Computed values

At the HSE06 level, the tantalum oxide TaO in No. 225 (constrained to the TaC lattice) shows a theoretical E_gap of 0.0 eV. According to HSEsol, Ni8AgAu intermetallic in No. 10 (remark: doubtful: the cell isn't fully relaxed) has a theoretical E_gap of 0.0 eV. At the LDA (VWN) level, HfTi3CN3 in No. 221 (constrained to the HfZr3CN3 lattice) shows a theoretical E_gap of 0.0 eV. According to HSE06, geikielite (MgTiO3) in R-3 has a theoretical E_gap of 5.2 eV. When it is measured, the band gap is 3.7 eV (298 K). According to MS1, the vanadium phosphide VP4 in No. 15 (-2.4% isotropic strain within the (100) plane) has a theoretical E_gap of 0.0 eV. At the DD-r2SCANH level, Ga4AlP3As2 in No. 160 shows a theoretical E_gap of 2.1 eV. At the HSE06 level, the rubidium zinc oxide Rb2ZnO2 in No. 72 shows a theoretical E_gap of 3.6 eV. At the optB88-vdW level, the barium calcium arsenide BaCaAs2 in No. 187 (+2% axial strain along [1-100] at fixed cross-section) shows a theoretical E_gap of 0.0 eV. At the HSE06 level, Cs3OI in No. 221 (constrained to the Rb3OI lattice) shows a theoretical E_gap of 1.7 eV. According to HISS+SOC, chalcopyrite MgGeP2 (+2% isotropic strain within the (100) plane) has a theoretical E_gap of 2.5 eV. Experiment gives unstrained MgGeP2 (sphalerite, F-43m) a band gap of 2.0 eV. According to HISS+SOC, the sodium aluminum lead oxide NaAlPb2O6 in No. 146 has a theoretical E_gap of 2.7 eV. At the PBEsol level, Ga2AlPSb2 in No. 156 (constrained to the Ga2AlPAs2 lattice) shows a theoretical E_gap of 0.0 eV. At the LDA level, HfSi3CGe3 in Pmm2 shows a theoretical E_gap of 0.0 eV. According to HSE06, LiSnN in P63mc (on the lattice of LiGeN) has a theoretical E_gap of 0.8 eV. According to HSE06, TaAsO5 in No. 129 has a theoretical E_gap of 5.4 eV. According to WC, Ti5Cu intermetallic in No. 65 (constrained to the V5Cu lattice) has a theoretical E_gap of 0.0 eV.